IrSF, Pb substituting for Ir in a sheet, 1 in 12 by MVS -> work function Φ 6.02 eV
TiNbV(110) surface (P4/nmm, no. 129), 4.5 Å thick film by PBEsol -> work function Φ 4.47 eV
CrTi₂MoN₄(11-20) surface (P3m1, no. 156), 4.2 Å thick film by PBEsol -> work function Φ 3.71 eV
AlB2-type TaB2 (P6/mmm), (10-11) surface, 8.3 Å film by r2SCAN -> work function Φ 4.35 eV; vs experimental value: TaB2 (P6/mmm): work function 4.06 eV (extrapolated to 0 K from linear high-temperature dependence)
LaPtAlSi₂(100) surface (I4mm, no. 107), 13.0 Å thick film by BEEF-vdW -> work function Φ 4.10 eV
Sc₃RuGa₂Al₃(10-10) surface (P-62m, no. 189), 5.7 Å thick film by HSE06 -> work function Φ 3.33 eV
LiTaCoAl (F-43m), (110) surface, 16.6 Å film by HISS -> work function Φ 3.50 eV
LaGa3 (C2/m), (001) surface, 13.9 Å film by LDA -> work function Φ 4.05 eV